Mo$_{2}$WN$_{6}$ (space group C222); DFT (r2SCAN); average volume per atom: 20.6 Å^3/atom
Ta$_{3}$Mo$_{5}$ (space group P$\bar{4}$m2); PET-OMAD-S (machine-learned potential); average volume per atom: 16.1 Å^3/atom
SrMg$_{2}$Au (space group Cmcm); DFT (PBEsol); average volume per atom: 25.4 Å^3/atom
WGeSi (space group P$\bar{6}$2m); PET-OMat-S (machine-learned potential); average volume per atom: 15.4 Å^3/atom
Ga$_{4}$N$_{3}$P (space group Cm); PET-OMAD-S (machine-learned potential); average volume per atom: 13.4 Å^3/atom
B2 PtAl (space group Pm$\bar{3}$m); rVV10+SOC; average volume per atom: 15.0 Å^3/atom
Mo$_{5}$IrAl$_{2}$ (space group P$\bar{4}$m2); r²SCAN+SOC; average volume per atom: 15.0 Å^3/atom
Pb2Fe2OS2F2 (space group I4/mmm), -1% biaxial strain in the (001) plane; hybrid DFT (HSE06); average volume per atom: 16.6 Å^3/atom
Mo$_{2}$CuRh (space group I4/mmm); DFT (r2SCAN); average volume per atom: 14.1 Å^3/atom
LaCoPoO$_{6}$ (space group P312); Hartree-Fock; average volume per atom: 13.7 Å^3/atom
TaP (tantalum monophosphide) (space group Pnma); vdW-DF-cx; average volume per atom: 15.9 Å^3/atom
Al$_{2}$SeSCl$_{2}$ (space group P$\bar{1}$); r²SCAN+D3(BJ); average volume per atom: 25.0 Å^3/atom
ZrPt$_{3}$S$_{4}$Se$_{4}$ (space group P3m1); rVV10; average volume per atom: 21.8 Å^3/atom
CoAuCu (space group P3m1), (11$\bar{2}$0) in-plane biaxial strain of +3%; r²SCAN+rVV10; average volume per atom: 14.1 Å^3/atom
Mg$_{2}$CdTe$_{2}$Se (space group Cmc2$_{1}$); WC; average volume per atom: 31.8 Å^3/atom
Cu$_{2}$InGaS$_{4}$ (space group I$\bar{4}$), -0.75% [110] uniaxial strain; DFT (PBEsol); average volume per atom: 19.4 Å^3/atom